| formula | space group | method | remark | formation energy [eV per atom] |
|---|---|---|---|---|
| Ag6CdAl | #123 | r2SCAN | - | 0.0 |
| Ca3Sc3Sn2TaO14 | #150 | TM | doubtful: it includes the strain energy of another functional's geometry | -2.8 |